Simulation summary

Calculations on O on C's site next to Sc on Si's site in 4H-SiC (P63mc) (4H polytype, charge 0, spin 1/2, on the hexagonal site of C and the quasi-cubic site of Si, about C1 symmetry, nucleus: Si with 4 C at 1.83 to 1.90 Å, 3.06 Å from the atom with the most spin) with HSE06 (remark: the isotropic part lacks core polarization) yield an isotropic HFCC of ²⁹Si of -20.7 MHz and an A_dip(²⁹Si) (A∥ = A_iso + 2A_dip) of -0.76 MHz.